DFT results

| formula | functional | spacing [Å] |
|---|---|---|
| Li$_{3}$PO$_{4}$(110) (lithiophosphate type)–Ir(111) interface | r2SCAN+rVV10 | 2.31 |
| Ta-terminated TaB$_{2}$(0001) (aluminium diboride type)–Ir(111) interface | r2SCAN+rVV10 | 2.24 |
| Pd(001) on LiNbO3(11−20) (lithium niobate structure) | r2SCAN+rVV10 | 1.90 |
| LiCl(110) (rock salt type)–Ce(111) interface | r2SCAN+rVV10 | 2.66 |
| Al$_{2}$O$_{3}$(01−12) (corundum structure)–In(101) interface | r2SCAN+rVV10 | 2.47 |
| CaWO$_{4}$(001) (scheelite type)–Sb(0001) interface | r2SCAN+rVV10 | 2.77 |
| Ta$_{3}$N$_{5}$(110) (pseudobrookite type)–Cr(110) interface | r2SCAN+rVV10 | 1.38 |
| Pt(111) on TaN(001) (rock salt structure) | r2SCAN+rVV10 | 2.16 |
| Nb$_{2}$O$_{5}$(100) (B-type pentoxide type)–Ag(111) interface | r2SCAN+rVV10 | 2.31 |
| MgCO$_{3}$(10−14) (calcite type)–CuPd(110) interface | r2SCAN+rVV10 | 2.26 |
| Ir(111) on B-ended AlB2(0001) (aluminium diboride structure) | r2SCAN+rVV10 | 1.90 |
| LiTaO$_{3}$(10−10) (lithium niobate type)–V(110) interface | r2SCAN+rVV10 | 1.32 |